Computed values

ωB97M-V//ωB97X-D3(BJ) predicts that gaseous InMeF(dmp) (name: (3-dimethylaminopropyl)fluoro(methyl)indium) (remark: not checked against measurements; the ion is at best metastable) has an anion vertical detachment energy (the anion is rearranged) of 1.01 eV.